Simulation summary

Compound & Symmetry & Case & Functional & Remark & Result \\
\hline
CrVO4-type indium(III) phosphate & - & - & HSE06 & - & calculated minimum direct band gap 4.83 eV \\
LiRhSeS & P-3m1 & - & r2SCANh & - & calculated band gap 1.51 eV \\
Ca3P & Pnma & - & r2SCAN & - & ΔEf -0.76 eV per atom \\
InGe2As3Te & Cm & - & r2SCAN+rVV10 & - & ΔEf -0.04 eV per atom \\
Ti2LaO5F & Pnma & - & r2SCAN & with a line 95% as strong at 187 cm⁻¹ & frequency of the most intense Raman mode in the 120–400 cm⁻¹ range 251 cm^-1 \\
LiSnSb & P4/nmm & - & r2SCAN & - & ΔEf -0.28 eV per atom \\
AcBiBr & Cmcm & wavelength: 633, thickness: 10 & r2SCAN, for the best-conducting or the mean polarisation & - & Epl of the lowest plasmon mode (best-conducting or average polarization) 11.33 eV; photon energy for an interband contribution of 1 to the imaginary permittivity (light polarized along the best-conducting direction or polarization-averaged) 0.33 eV \\
TiMoRe2 & Fm-3m & wavelength: 633, thickness: 10 & PBE & - & average C_abs/V of a small sphere in water (λ = 700–1350 nm) 3.0 μm² per μm³; mean interband contribution to Im ε between 800 and 2500 nm 68.2 \\
SnAu2Li & Pmmn & - & r2SCAN & - & density 12.08 g/cm^3; energy relative to competing phases -8 meV atom⁻¹; E_coh 3.29 eV per atom; D(EF) 0.24 per eV per atom \\
Tl3OBr & P6_3/mmc & - & r2SCAN+rVV10 & - & magnetization M 0.00 Bohr magnetons per atom \\
YSBr & Pmmn & - & r2SCAN & - & calculated Kane energy parameter of the lowest vertical band-to-band transition 0.00 eV \\
YAlSn2 & P4/mmm & - & PBEsol & - & magnetization M 0.00 Bohr magnetons per atom \\